First-principles data

| formula | symmetry | functional | result |
|---|---|---|---|
| triclinic C<sub>16</sub>H<sub>14</sub>FeN<sub>6</sub>S<sub>4</sub> | No. 2 | r²SCAN+rVV10 | occupation n_3d per Fe atom 6.2; Fe 3d-band center vs. VBM (occupied states) -3.14 eV; occupation n_2p per C atom 2.4; C 2p-band center vs. VBM (occupied states) -6.61 eV; occupation n_2p per N atom 3.5; N 2p-band center vs. VBM (occupied states) -6.04 eV |
| rhombohedral NbRb<sub>3</sub>Te<sub>3</sub>Se | No. 160 | r²SCAN+rVV10 | band-gap shift per unit pressure -62.6 meV/GPa; calculated derivative of the band gap with respect to ln V 0.89 eV; calculated volume deformation potential of the minimum direct band gap 0.89 eV; bulk modulus (K) 14.2 GPa |